Simulation summary

1. Rb₂PuCl₆ (P-3m1): mBEEF largest single-site spin moment (m_max) 4.204 μ_B
2. TiNbGaC (P-6m2), Cᵢ⁰ center, 32-site supercell, all Δμ = 0 relative to the elemental phases: PBEsol defect formation enthalpy ΔHf 2.47 eV
3. Sr₄Mg₂BiP₃ (Cm): QSGW theoretical bandgap 1.75 eV
4. FeNiZn₂ (110) surface (P4/mmm), 7.4 Å thick: HSE06 theoretical bandgap 0.00 eV
5. sodium hexafluoroaluminate (P2₁/c), Ge_Al center, 1 in every 4 substituted: WC (remark: doubtful: it includes the strain energy of another functional's geometry) substitution energy 6.46 eV
6. BaP₁₀ (Cmc2₁), Sb_P center (site 6 of 8), 1 in every 60 substituted: r2SCAN substitution energy 0.88 eV
7. TaW₆Mo (P4/mmm), Nb_Ta center, 1 in every 4 substituted: HSE06 electronic density of states near the Fermi level (within about 0.4 eV) 0.307 states/eV per atom
8. Ti3Ir2NiAl3 (P-62m), Si substituting for Al, 1 in 9: r²SCAN+SOC electronic density of states near the Fermi level (within about 0.4 eV) 0.359 states/eV per atom
9. Y2RuNi (P4/mmm): SevenNet-0 (machine-learned potential) enthalpy of formation -0.37 eV/atom
10. MnRu₃In₄Sn₄ (P4): BEEF-vdW (remark: doubtful: it includes the strain energy of another functional's geometry) mixing enthalpy with respect to P4/mbm RuInSn and P4/mbm MnInSn -1.920 meV per atom
11. MnCo₃ (R-3m): PBEsol+DMFT largest local d moment surviving at long times in the paramagnet 1.732 μ_B, largest instantaneous d-shell magnetic moment 2.592 μ_B, mass enhancement factor 2.385
12. CaCuAs (P-6m2), V_As⁰ center, supercell size: 24 atoms: LDA electronic density of states near the Fermi level (within about 0.4 eV) 0.299 states/eV per atom
13. Hf₂In₄Ga (P4/mbm), V_Ga⁰ center, supercell size: 28 atoms: PBEsol spectral reflectance at 589 nm 56.61 %, refractive index n (λ = 589 nm) 3.361, extinction coefficient κ (λ = 589 nm) 3.460, refractive index n (λ = 193 nm) 0.803, extinction coefficient κ (λ = 193 nm) 2.487
14. Ti₂Ni₄CdGa (P4/mmm), Ge_Ga center, 1 in every 4 substituted: r²SCAN+SOC electronic density of states near the Fermi level (within about 0.4 eV) 0.972 states/eV per atom
15. Pt4SnGe3Se4 (P1): r2SCAN mh* (harmonic average over directions) 0.310 m_0, mixing enthalpy with respect to Pca21 PtSnSe and Pca21 PtGeSe 17.26 meV per atom
16. Mg₄TeS₃ (Cm): LAK theoretical bandgap 2.66 eV
17. CoPtSe₄ (P2/m), free-standing 2D crystal, 3L: rVV10 electronic density of states near the Fermi level (within about 0.2 eV) 0.625 states/eV per atom
18. CsAgBr2Cl (I4/mmm): r2SCAN a 7.627 Å, lattice parameter c 10.68 Å
19. Y₂Co₂In (C2/c): MACE-MPA-0 (machine-learned potential) K0 74 GPa
20. CaFeGe2O6 (C2/c), (001) surface, 10.4 Å film: PBEsol E_surf 0.82 J/m²
21. CaHfCu4Al2 (P-6m2): r2SCAN electronic density of states near the Fermi level (within about 0.4 eV) 0.409 states/eV per atom
22. Ti₆TaIn₅ (Cmmm): PET-OMAD-S (machine-learned potential) V/N 18.2 Å^3/atom
23. Heusler VRu₂Ga (110) surface, 6.3 Å thick: optB88-vdW E_vac − EF 4.89 eV
24. NaBa₃TaO₆ (R-3c), Sb_Ta center, 1 in every 4 substituted: HSE06 theoretical widest band gap in the vicinity of the Fermi level 5.046 eV, theoretical E_LUMO − E_HOMO 5.046 eV